Computed values

Within r2SCAN, Y2Rh4PbBi (R-3m) is found to have an energy of formation of -0.57 eV/atom.

Within r2SCAN, LuNiIrB (#1) is found to have an energy of formation of -0.70 eV/atom.

Within PBEsol, ThIrP (#187) is found to have a density of 13.01 g/cm³ and a states at Fermi level of 0.55 per eV per atom.

Within r²SCAN+rVV10, Lu₇Pd₂Te₂ (#44) is found to have a spin polarisation of the current, negative for the minority spin of 0.0 %, a root-mean-square Fermi velocity of 2.41 10⁵ m/s, a lowest plasma frequency of any direction of 0.93 eV, a resistivity times mean free path of 28.6 10⁻¹⁶ Ω m², a resistivity times mean free path, along the best axis of 11.9 10⁻¹⁶ Ω m² and a resistivity times mean free path, along the worst axis of 130.9 10⁻¹⁶ Ω m².

Experiment gives TlSbS2 (P-1) a band gap of 1.42 eV (thermal gap, conductivity vs temperature). TlSbS2 (R-3m) was studied in PBE, where its calculated band gap equals 0.20 eV.

Li₂PdH₄ (#139) was studied in r²SCAN's bands fitted to HSE06's (with spin-orbit coupling), where its band gap of the bands used, in HSE06 with spin-orbit coupling, negative for an overlap equals 2.37 eV.

NaAuF₄ (sodium tetrafluoroaurate) (#127) was studied in r2SCAN, where its net moment equals 0.00 μB/atom.

Within r2SCAN, Mg₅In (#155) is found to have a volume of 22.5 Å³/atom.